First-principles data

| Compound | Case | Functional | Remark | Reaction energy at infinite separation of the adsorbed species [eV] |
|---|---|---|---|---|
| reaction Al(hfac)* → Al* + hfac* on Al/Cu-terminated θ-CuAl2(101) | hfac: hexafluoroacetylacetonate | RPBE//rev-vdW-DF2 | this method puts whole depositions too far uphill; the surface itself rearranges | 0.91 |